Formula; Space group; System; Functional; Electron affinity [eV]
PbFCl-type BaFCl (100); -; 4.4 Å thick film; PBEsol; 1.63
TlPO3; P21/c; (001) surface, 6.0 Å film; PBEsol; 2.57